Computed values

formula, system, functional, remark, result
the reaction Mo(CH2CCH2)* → Mo* + CH2CCH2* on Mo(321), -, harmonic transition-state theory on r2SCAN+rVV10//rev-vdW-DF2, the same calculation in rev-vdW-DF2 missed its lab check on barriers, "log10(k1/s⁻¹), forward step, T = 200 °C 2.4; log10(k1/s⁻¹), forward step, T = 300 °C 4.2; log10(k1/s⁻¹), forward step, T = 400 °C 5.4; log10 kb (s⁻¹ per site, unit coverages) at 300 °C 4.1"
a free-standing (011) film of 8 cation layers cut from polar orthorhombic (Pca21) ZrO2, "polar axis c, with 5 H2O taken up on each face per 38 Å² cell", r2SCAN+rVV10, not checked against measurements; includes the effect of the field from its faces' net charge, excess normal force per unit width per face along the 5.27 Å cell edge (positive in tension) -1.05 N/m; excess in-plane normal force per unit width per face perpendicular to the 5.27 Å cell edge (positive in tension) -2.56 N/m; magnitude of the excess shear stress per face along the 5.27 Å cell edge 0.02 N/m
non-crystalline Si3N4 with 4.3 surface NH2 and 4.3 surface NH per square nanometer, "reaction [C2H3O2]* + MoCl5 → Cl* + [C2H3O2]MoCl4 at a full inhibitor layer of acetic acid (bound by AcOH + NH2* → C2H3O2* + NH3; 4.3 per nm²), lateral cell area 1.16 nm², under 10 Pa of gas", transition-state theory on HSE06-D3(BJ)//r2SCAN+rVV10, not checked against measurements; an unconfirmed saddle; its edge-sharing tetrahedra may be unusually reactive; one patch of a glass that a learned potential made; the slab has a lower form; with estimated vibrations, log10[k(400 °C)/s⁻¹] for the adsorbed precursor state reacting -3.4
"methylated amorphous SiO2 (a model of SiOCH), with 2.8 Si-CH3 and 1.4 OH per nm²", "1,3-diisopropylimidazol-2-ylidene adsorbed, 1.45 nm² cell", HSE06-D3(BJ)//r2SCAN+rVV10, not checked against measurements; one patch of a glass that a learned potential made; the slab may have a lower form, "energy of molecular adsorption, with negative values meaning bound -1.01 eV"